{"compound": "(110) Pb3Sn2S3Se2 surface", "space_group": "I4mm", "system": "8.9-Å-thick slab", "method": "WC", "CBM depth below vacuum [eV]": 3.6}
{"compound": "(101) AuGaSe2 surface", "space_group": "P42/m", "system": "13.2-Å-thick slab", "method": "HSE06", "CBM depth below vacuum [eV]": 3.5}